Simulation summary

CoPt₃Ni₂Si₃ (Imm2), uniaxially strained by +1.5% along [001] by DFT (r2SCAN) → first-shell Ni bond distance (max.) 2.843 angstrom, mean lateral strain ε_lat -0.675 %
LaNiO₃ (Imma), (001)-plane biaxial strain: -3% by DFT (r2SCAN) → first-shell Ni bond distance (max.) 1.929 angstrom, out-of-plane strain normal to (001) 2.956 %